Calculated properties

Crystal, Symmetry, Functional, Result
Ti2NbMoCu2(001) surface, P4mm, "learned potential, on a structure that it relaxed and DFT didn't", "MLIP adsorption energy of H (MLIP-relaxed structure, no DFT relaxation) -0.75 eV; E_ads of CH3 (MLIP energy and geometry, no DFT relaxation) 0.21 eV; MLIP adsorption energy of H relative to that of CH3 (MLIP-relaxed structure, no DFT relaxation) -0.95 eV"
Tb3Ni4Cd2(001) surface, Immm, "learned potential, on a structure that it relaxed and DFT didn't", "MLIP adsorption energy of H (MLIP-relaxed structure, no DFT relaxation) -0.12 eV; E_ads of CH3 (MLIP energy and geometry, no DFT relaxation) 1.07 eV; MLIP adsorption energy of H relative to that of CH3 (MLIP-relaxed structure, no DFT relaxation) -1.19 eV"
YCuAs2(105) surface, I4/mmm, "learned potential, on a structure that it relaxed and DFT didn't", "MLIP adsorption energy of H (MLIP-relaxed structure, no DFT relaxation) -0.31 eV; E_ads of CH3 (MLIP energy and geometry, no DFT relaxation) 0.18 eV; MLIP adsorption energy of H relative to that of CH3 (MLIP-relaxed structure, no DFT relaxation) -0.49 eV"
Ni5Cu2(203) surface, C2/m, "learned potential, on a structure that it relaxed and DFT didn't", "MLIP adsorption energy of H (MLIP-relaxed structure, no DFT relaxation) -0.64 eV"
Cu2Zn(101) surface, Immm, "learned potential, on a structure that it relaxed and DFT didn't", "MLIP adsorption energy of H (MLIP-relaxed structure, no DFT relaxation) -0.07 eV; E_ads of CH3 (MLIP energy and geometry, no DFT relaxation) 1.10 eV; MLIP adsorption energy of H relative to that of CH3 (MLIP-relaxed structure, no DFT relaxation) -1.18 eV"